Calculated properties

transition-state theory with Eckart tunneling on ωB97M-V//ωB97X-D3(BJ) predicts that WO2Cl2(g) + (CH3)3CNH2(g) → WO2((CH3)3CNH)Cl(g) + HCl(g) (remark: this method missed its lab check on rates) has a log₁₀[k∞(100 °C)/(cm³ molec⁻¹ s⁻¹)] of -20.4, a log₁₀[k∞(200 °C)/(cm³ molec⁻¹ s⁻¹)] of -19.4, a log₁₀[k∞(300 °C)/(cm³ molec⁻¹ s⁻¹)] of -18.7 and a log₁₀[k∞(400 °C)/(cm³ molec⁻¹ s⁻¹)] of -18.2.
transition-state theory with Eckart tunneling on ωB97M-V//ωB97X-D3(BJ) gives the gas-phase reaction WHF5 + H2 → WH2F4 + HF (remark: this method missed its lab check on rates) a log₁₀[k∞(100 °C)/(cm³ molec⁻¹ s⁻¹)] of -27.8, a log₁₀[k∞(200 °C)/(cm³ molec⁻¹ s⁻¹)] of -24.6, a log₁₀[k∞(300 °C)/(cm³ molec⁻¹ s⁻¹)] of -22.5 and a log₁₀[k∞(400 °C)/(cm³ molec⁻¹ s⁻¹)] of -20.9.
transition-state theory with Eckart tunneling on r2SCAN-D4//ωB97X-D3(BJ) gives the gas-phase oxidative addition Ir(Me-amd)(CO) + H2 → IrH2(Me-amd)(CO) (Me-amd: N,N'-dimethylacetamidinate) (remark: the same calculation in ωB97M-V missed its lab check on rates; in ωB97M-V at 300 °C it's limited by collisions, so only an upper bound; a lower saddle may exist; overstated, as the saddle lies below the reactants; may be far slower at low pressure) a log₁₀[k∞(100 °C)/(cm³ molec⁻¹ s⁻¹)] of -8.8, a log₁₀[k∞(200 °C)/(cm³ molec⁻¹ s⁻¹)] of -8.8, a log₁₀[k∞(300 °C)/(cm³ molec⁻¹ s⁻¹)] of -8.7 and a log₁₀[k∞(400 °C)/(cm³ molec⁻¹ s⁻¹)] of -8.7.
transition-state theory with Eckart tunneling on PW6B95-D3(BJ)//ωB97X-D3(BJ) predicts that the homogeneous gas reaction in which RuOF4 and TiCl4 swap ligands to yield RuOClF3 and TiCl3F (remark: not checked against measurements) has a log₁₀[k∞(100 °C)/(cm³ molec⁻¹ s⁻¹)] of -15.9, a log₁₀[k∞(200 °C)/(cm³ molec⁻¹ s⁻¹)] of -15.6, a log₁₀[k∞(300 °C)/(cm³ molec⁻¹ s⁻¹)] of -15.4 and a log₁₀[k∞(400 °C)/(cm³ molec⁻¹ s⁻¹)] of -15.2.
transition-state theory with Eckart tunneling on r2SCAN-D4//ωB97X-D3(BJ) gives the gas-phase reaction TaH2F3 + H2 → TaH3F2 + HF (remark: the same calculation in ωB97M-V missed its lab check on rates) a log₁₀[k∞(100 °C)/(cm³ molec⁻¹ s⁻¹)] of -32.7, a log₁₀[k∞(200 °C)/(cm³ molec⁻¹ s⁻¹)] of -27.7, a log₁₀[k∞(300 °C)/(cm³ molec⁻¹ s⁻¹)] of -24.8 and a log₁₀[k∞(400 °C)/(cm³ molec⁻¹ s⁻¹)] of -22.9.
transition-state theory with Eckart tunneling on r2SCAN-D4//ωB97X-D3(BJ) gives Ru(cymene)(tmm) + CH3 → Ru(cyclo[C(CH(CH2)(CH3))CHCHC(CH3)CHCH])(tmm) + CH4 (gas-phase abstraction) (cymene: p-cymene, tmm: trimethylenemethane) (remark: not checked against measurements) a log₁₀[k∞(100 °C)/(cm³ molec⁻¹ s⁻¹)] of -18.0, a log₁₀[k∞(200 °C)/(cm³ molec⁻¹ s⁻¹)] of -17.2, a log₁₀[k∞(300 °C)/(cm³ molec⁻¹ s⁻¹)] of -16.5 and a log₁₀[k∞(400 °C)/(cm³ molec⁻¹ s⁻¹)] of -16.1.
transition-state theory with Eckart tunneling on CCSD(T)//ωB97X-D3(BJ) gives the gas-phase reaction Rh(CH2CHCH2)(CO)2 + HBr → RhBr(CO)2 + CH3CHCH2 (remark: the same calculation in ωB97M-V missed its lab check on rates; its basis overbinds saddles with such heavy atoms, so the barrier is probably too low) a log₁₀[k∞(100 °C)/(cm³ molec⁻¹ s⁻¹)] of -19.5, a log₁₀[k∞(200 °C)/(cm³ molec⁻¹ s⁻¹)] of -18.3, a log₁₀[k∞(300 °C)/(cm³ molec⁻¹ s⁻¹)] of -17.5 and a log₁₀[k∞(400 °C)/(cm³ molec⁻¹ s⁻¹)] of -16.8.
transition-state theory with Eckart tunneling on CCSD(T)//ωB97X-D3(BJ) gives the gas-phase reaction Si(CH3)2(OH)2 + H2O → Si(CH3)(OH)3 + CH4 (remark: the same calculation in ωB97M-V missed its lab check on rates) a log₁₀[k∞(100 °C)/(cm³ molec⁻¹ s⁻¹)] of -38.9, a log₁₀[k∞(200 °C)/(cm³ molec⁻¹ s⁻¹)] of -33.9, a log₁₀[k∞(300 °C)/(cm³ molec⁻¹ s⁻¹)] of -30.5 and a log₁₀[k∞(400 °C)/(cm³ molec⁻¹ s⁻¹)] of -28.1.
transition-state theory with Eckart tunneling on PBE0-D3(BJ)//ωB97X-D3(BJ) predicts that the gas-phase reaction Ta(CH3)3Cl2 + HCl → Ta(CH3)2Cl3 + CH4 (remark: the same calculation in ωB97M-V missed its lab check on rates) has a log₁₀[k∞(100 °C)/(cm³ molec⁻¹ s⁻¹)] of -16.9, a log₁₀[k∞(200 °C)/(cm³ molec⁻¹ s⁻¹)] of -16.1, a log₁₀[k∞(300 °C)/(cm³ molec⁻¹ s⁻¹)] of -15.6 and a log₁₀[k∞(400 °C)/(cm³ molec⁻¹ s⁻¹)] of -15.1.
transition-state theory with Eckart tunneling on ωB97M-V//ωB97X-D3(BJ) gives the gas-phase reaction Ru(acac)2(CO) + SiH3NHSiH3 → RuH(N(SiH3)2)(acac)2(CO) (second reactant: a molecular model of an imide bridge; surface modeled: silicon nitride; acac: acetylacetonate) (remark: not checked against measurements) a log₁₀[k∞(100 °C)/(cm³ molec⁻¹ s⁻¹)] of -33.5, a log₁₀[k∞(200 °C)/(cm³ molec⁻¹ s⁻¹)] of -29.8, a log₁₀[k∞(300 °C)/(cm³ molec⁻¹ s⁻¹)] of -27.4 and a log₁₀[k∞(400 °C)/(cm³ molec⁻¹ s⁻¹)] of -25.7.
transition-state theory with Eckart tunneling on PBE0-D3(BJ)//ωB97X-D3(BJ) gives the gas-phase reaction TaI5 + HBr → TaBrI4 + HI (remark: the same calculation in ωB97M-V missed its lab check on rates) a log₁₀[k∞(100 °C)/(cm³ molec⁻¹ s⁻¹)] of -13.9, a log₁₀[k∞(200 °C)/(cm³ molec⁻¹ s⁻¹)] of -13.8, a log₁₀[k∞(300 °C)/(cm³ molec⁻¹ s⁻¹)] of -13.7 and a log₁₀[k∞(400 °C)/(cm³ molec⁻¹ s⁻¹)] of -13.6.
transition-state theory with Eckart tunneling on r2SCAN-D4//ωB97X-D3(BJ) predicts that the gas-phase reaction WO(OH)2Cl2 + H2O → WO(OH)3Cl + HCl (remark: the same calculation in ωB97M-V missed its lab check on rates) has a log₁₀[k∞(100 °C)/(cm³ molec⁻¹ s⁻¹)] of -13.2, a log₁₀[k∞(200 °C)/(cm³ molec⁻¹ s⁻¹)] of -13.3, a log₁₀[k∞(300 °C)/(cm³ molec⁻¹ s⁻¹)] of -13.4 and a log₁₀[k∞(400 °C)/(cm³ molec⁻¹ s⁻¹)] of -13.4.
transition-state theory with Eckart tunneling on CCSD(T)//ωB97X-D3(BJ) gives the gas-phase reaction B(CH3)2(OH) + H2O → B(CH3)(OH)2 + CH4 (remark: the same calculation in ωB97M-V missed its lab check on rates) a log₁₀[k∞(100 °C)/(cm³ molec⁻¹ s⁻¹)] of -31.8, a log₁₀[k∞(200 °C)/(cm³ molec⁻¹ s⁻¹)] of -28.0, a log₁₀[k∞(300 °C)/(cm³ molec⁻¹ s⁻¹)] of -25.5 and a log₁₀[k∞(400 °C)/(cm³ molec⁻¹ s⁻¹)] of -23.6.
transition-state theory with Eckart tunneling on r2SCAN-D4//ωB97X-D3(BJ) predicts that the gas-phase reaction Al(CH3)2F + HF → Al(CH3)F2 + CH4 (remark: the same calculation in ωB97M-V missed its lab check on rates; overstated, as the saddle lies below the reactants) has a log₁₀[k∞(100 °C)/(cm³ molec⁻¹ s⁻¹)] of -9.3, a log₁₀[k∞(200 °C)/(cm³ molec⁻¹ s⁻¹)] of -9.6, a log₁₀[k∞(300 °C)/(cm³ molec⁻¹ s⁻¹)] of -10.0 and a log₁₀[k∞(400 °C)/(cm³ molec⁻¹ s⁻¹)] of -10.4.
transition-state theory with Eckart tunneling on r2SCAN-D4//ωB97X-D3(BJ) gives the gas-phase protolysis ReCl5 + HN(CH3)2 → Re(N(CH3)2)Cl4 + HCl (remark: the same calculation in ωB97M-V missed its lab check on rates; strong spin-orbit coupling is left out) a log₁₀[k∞(100 °C)/(cm³ molec⁻¹ s⁻¹)] of -14.5, a log₁₀[k∞(200 °C)/(cm³ molec⁻¹ s⁻¹)] of -14.5, a log₁₀[k∞(300 °C)/(cm³ molec⁻¹ s⁻¹)] of -14.4 and a log₁₀[k∞(400 °C)/(cm³ molec⁻¹ s⁻¹)] of -14.3.
transition-state theory with Eckart tunneling on r2SCAN-D4//ωB97X-D3(BJ) predicts that the homogeneous gas reaction in which SnH3Cl and BH3 swap ligands to yield SnH4 and BH2Cl (remark: not checked against measurements; overstated, as the saddle lies below the reactants) has a log₁₀[k∞(100 °C)/(cm³ molec⁻¹ s⁻¹)] of -12.2, a log₁₀[k∞(200 °C)/(cm³ molec⁻¹ s⁻¹)] of -12.3, a log₁₀[k∞(300 °C)/(cm³ molec⁻¹ s⁻¹)] of -12.3 and a log₁₀[k∞(400 °C)/(cm³ molec⁻¹ s⁻¹)] of -12.3.
transition-state theory with Eckart tunneling on ωB97M-V//ωB97X-D3(BJ) gives the homogeneous gas reaction in which SiF4 and GeH4 swap ligands to yield SiHF3 and GeH3F (remark: not checked against measurements) a log₁₀[k∞(100 °C)/(cm³ molec⁻¹ s⁻¹)] of -39.2, a log₁₀[k∞(200 °C)/(cm³ molec⁻¹ s⁻¹)] of -33.5, a log₁₀[k∞(300 °C)/(cm³ molec⁻¹ s⁻¹)] of -29.7 and a log₁₀[k∞(400 °C)/(cm³ molec⁻¹ s⁻¹)] of -27.1.
transition-state theory with Eckart tunneling on PBE0-D3(BJ)//ωB97X-D3(BJ) predicts that the SnCl + CH3Cl abstraction channel of the gas-phase SnCl2 + CH3 reaction has a log₁₀[k∞(100 °C)/(cm³ molec⁻¹ s⁻¹)] of -20.1, a log₁₀[k∞(200 °C)/(cm³ molec⁻¹ s⁻¹)] of -18.5, a log₁₀[k∞(300 °C)/(cm³ molec⁻¹ s⁻¹)] of -17.4 and a log₁₀[k∞(400 °C)/(cm³ molec⁻¹ s⁻¹)] of -16.7.
transition-state theory with Eckart tunneling on r2SCAN-D4//ωB97X-D3(BJ) gives the gas-phase addition OsO4 + H2S → OsO3(OH)(SH) (remark: not checked against measurements; may be far slower at low pressure) a log₁₀[k∞(100 °C)/(cm³ molec⁻¹ s⁻¹)] of -25.6, a log₁₀[k∞(200 °C)/(cm³ molec⁻¹ s⁻¹)] of -23.0, a log₁₀[k∞(300 °C)/(cm³ molec⁻¹ s⁻¹)] of -21.2 and a log₁₀[k∞(400 °C)/(cm³ molec⁻¹ s⁻¹)] of -19.9.
transition-state theory with Eckart tunneling on PW6B95-D3(BJ)//ωB97X-D3(BJ) predicts that the gas-phase reaction VCl4 + H2O2 → V(OOH)Cl3 + HCl (remark: the same calculation in ωB97M-V missed its lab check on rates) has a log₁₀[k∞(100 °C)/(cm³ molec⁻¹ s⁻¹)] of -17.5, a log₁₀[k∞(200 °C)/(cm³ molec⁻¹ s⁻¹)] of -16.8, a log₁₀[k∞(300 °C)/(cm³ molec⁻¹ s⁻¹)] of -16.3 and a log₁₀[k∞(400 °C)/(cm³ molec⁻¹ s⁻¹)] of -15.9.
transition-state theory with Eckart tunneling on r2SCAN-D4//ωB97X-D3(BJ) predicts that the gas-phase reaction TiI4 + CH3SH → Ti(CH3S)I3 + HI (remark: the same calculation in ωB97M-V missed its lab check on rates) has a log₁₀[k∞(100 °C)/(cm³ molec⁻¹ s⁻¹)] of -22.7, a log₁₀[k∞(200 °C)/(cm³ molec⁻¹ s⁻¹)] of -20.8, a log₁₀[k∞(300 °C)/(cm³ molec⁻¹ s⁻¹)] of -19.5 and a log₁₀[k∞(400 °C)/(cm³ molec⁻¹ s⁻¹)] of -18.5.
transition-state theory with Eckart tunneling on r2SCAN-D4//ωB97X-D3(BJ) gives the gas-phase ligand exchange MoO2Br2 + GeH4 → MoH(O)2Br + GeH3Br (remark: not checked against measurements) a log₁₀[k∞(100 °C)/(cm³ molec⁻¹ s⁻¹)] of -30.7, a log₁₀[k∞(200 °C)/(cm³ molec⁻¹ s⁻¹)] of -27.0, a log₁₀[k∞(300 °C)/(cm³ molec⁻¹ s⁻¹)] of -24.6 and a log₁₀[k∞(400 °C)/(cm³ molec⁻¹ s⁻¹)] of -22.8.
transition-state theory with Eckart tunneling on CCSD(T)//ωB97X-D3(BJ) predicts that the homogeneous gas reaction in which SiHCl3 and GeH4 swap ligands to yield SiH2Cl2 and GeH3Cl (remark: not checked against measurements; its basis overbinds saddles with such heavy atoms, so the barrier is probably too low) has a log₁₀[k∞(100 °C)/(cm³ molec⁻¹ s⁻¹)] of -42.4, a log₁₀[k∞(200 °C)/(cm³ molec⁻¹ s⁻¹)] of -36.1, a log₁₀[k∞(300 °C)/(cm³ molec⁻¹ s⁻¹)] of -32.0 and a log₁₀[k∞(400 °C)/(cm³ molec⁻¹ s⁻¹)] of -29.1.
transition-state theory with Eckart tunneling on r2SCAN-D4//ωB97X-D3(BJ) gives the gas-phase reaction MoCp2 + C6H5OH → MoH(OC6H5)Cp2 (second reactant: a molecular model of a phenolic hydroxyl; surface modeled: an oxidised carbon mask, or a resist) (remark: not checked against measurements; needs a change of spin, so may be far slower; another path, which needs no crossing of spins, may set the rate) a log10 of the high-pressure-limit rate constant (cm³ molecule⁻¹ s⁻¹) for the singlet pathway at 100 °C of -18.5, a log10 of the high-pressure-limit rate constant (cm³ molecule⁻¹ s⁻¹) for the singlet pathway at 200 °C of -18.1, a log10 of the high-pressure-limit rate constant (cm³ molecule⁻¹ s⁻¹) for the singlet pathway at 300 °C of -17.7 and a log10 of the high-pressure-limit rate constant (cm³ molecule⁻¹ s⁻¹) for the singlet pathway at 400 °C of -17.4.
transition-state theory with Eckart tunneling on r2SCAN-D4//ωB97X-D3(BJ) predicts that the gas-phase reaction Ni(CH2CHCH2)2 + HBr → Ni(CH2CHCH2)Br + CH3CHCH2 (remark: the same calculation in ωB97M-V missed its lab check on rates) has a log₁₀[k∞(100 °C)/(cm³ molec⁻¹ s⁻¹)] of -12.8, a log₁₀[k∞(200 °C)/(cm³ molec⁻¹ s⁻¹)] of -12.8, a log₁₀[k∞(300 °C)/(cm³ molec⁻¹ s⁻¹)] of -12.8 and a log₁₀[k∞(400 °C)/(cm³ molec⁻¹ s⁻¹)] of -12.8.
transition-state theory with Eckart tunneling on PBE0-D3(BJ)//ωB97X-D3(BJ) predicts that the gas-phase reaction GeCl3I + HI → GeCl2I2 + HCl (remark: the same calculation in ωB97M-V missed its lab check on rates) has a log₁₀[k∞(100 °C)/(cm³ molec⁻¹ s⁻¹)] of -29.7, a log₁₀[k∞(200 °C)/(cm³ molec⁻¹ s⁻¹)] of -26.2, a log₁₀[k∞(300 °C)/(cm³ molec⁻¹ s⁻¹)] of -23.9 and a log₁₀[k∞(400 °C)/(cm³ molec⁻¹ s⁻¹)] of -22.3.
transition-state theory with Eckart tunneling on PW6B95-D3(BJ)//ωB97X-D3(BJ) predicts that the gas-phase reaction Co(CH2CHCH2)(CO)3 + HI → CoI(CO)3 + CH3CHCH2 (remark: the same calculation in ωB97M-V missed its lab check on rates; needs a change of spin, so may be far slower; a path in another spin may be far faster) has a log10 of the high-pressure-limit rate constant (cm³ molecule⁻¹ s⁻¹) for the singlet pathway at 100 °C of -23.2, a log10 of the high-pressure-limit rate constant (cm³ molecule⁻¹ s⁻¹) for the singlet pathway at 200 °C of -21.2, a log10 of the high-pressure-limit rate constant (cm³ molecule⁻¹ s⁻¹) for the singlet pathway at 300 °C of -19.8 and a log10 of the high-pressure-limit rate constant (cm³ molecule⁻¹ s⁻¹) for the singlet pathway at 400 °C of -18.8.
transition-state theory with Eckart tunneling on r2SCAN-D4//ωB97X-D3(BJ) gives the homogeneous gas reaction in which ZnCl2 and SiH2I2 swap ligands to yield ZnClI and SiH2ClI (remark: not checked against measurements) a log₁₀[k∞(100 °C)/(cm³ molec⁻¹ s⁻¹)] of -18.4, a log₁₀[k∞(200 °C)/(cm³ molec⁻¹ s⁻¹)] of -17.5, a log₁₀[k∞(300 °C)/(cm³ molec⁻¹ s⁻¹)] of -16.8 and a log₁₀[k∞(400 °C)/(cm³ molec⁻¹ s⁻¹)] of -16.4.
transition-state theory with Eckart tunneling on ωB97M-V//ωB97X-D3(BJ) predicts that the gas-phase ligand exchange Rh(hfac)(CO)2 + SiH2Cl2 → RhCl(CO)2 + SiH2ClOC(CF3)(CHC(CF3)(O)) (hfac: hexafluoroacetylacetonate) (remark: not checked against measurements; a lower saddle may exist) has a log₁₀[k∞(100 °C)/(cm³ molec⁻¹ s⁻¹)] of -28.2, a log₁₀[k∞(200 °C)/(cm³ molec⁻¹ s⁻¹)] of -25.5, a log₁₀[k∞(300 °C)/(cm³ molec⁻¹ s⁻¹)] of -23.7 and a log₁₀[k∞(400 °C)/(cm³ molec⁻¹ s⁻¹)] of -22.5.
transition-state theory with Eckart tunneling on ωB97M-V//ωB97X-D3(BJ) gives the gas-phase silylation MoHCp(CO)3 + SiH4 → MoH(SiH3)(CO)3 + CpH (remark: not checked against measurements; a lower saddle may exist) a log₁₀[k∞(100 °C)/(cm³ molec⁻¹ s⁻¹)] of -43.9, a log₁₀[k∞(200 °C)/(cm³ molec⁻¹ s⁻¹)] of -37.3, a log₁₀[k∞(300 °C)/(cm³ molec⁻¹ s⁻¹)] of -33.0 and a log₁₀[k∞(400 °C)/(cm³ molec⁻¹ s⁻¹)] of -30.0.
transition-state theory with Eckart tunneling on PBE0-D3(BJ)//ωB97X-D3(BJ) predicts that the gas-phase ligand exchange Sc(Me-amd)Cp2 + SiH3N(CH3)2 → Sc(N(CH3)2)Cp2 + SiH3N(C(CH3)(NCH3))(CH3) (Me-amd: N,N'-dimethylacetamidinate) (remark: not checked against measurements) has a log₁₀[k∞(100 °C)/(cm³ molec⁻¹ s⁻¹)] of -28.7, a log₁₀[k∞(200 °C)/(cm³ molec⁻¹ s⁻¹)] of -26.3, a log₁₀[k∞(300 °C)/(cm³ molec⁻¹ s⁻¹)] of -24.8 and a log₁₀[k∞(400 °C)/(cm³ molec⁻¹ s⁻¹)] of -23.6.
transition-state theory with Eckart tunneling on PW6B95-D3(BJ)//ωB97X-D3(BJ) predicts that the gas-phase addition RuO4 + SiCl(CH3)3 → RuO3(Si(CH3)3(O))Cl (remark: not checked against measurements; may be far slower at low pressure) has a log₁₀[k∞(100 °C)/(cm³ molec⁻¹ s⁻¹)] of -33.2, a log₁₀[k∞(200 °C)/(cm³ molec⁻¹ s⁻¹)] of -29.2, a log₁₀[k∞(300 °C)/(cm³ molec⁻¹ s⁻¹)] of -26.6 and a log₁₀[k∞(400 °C)/(cm³ molec⁻¹ s⁻¹)] of -24.7.